According to r2SCAN meta-GGA, Mn2MgO8 (P-3m1, trigonal) has a r2SCAN Eg w/o SOC of 1.76 eV.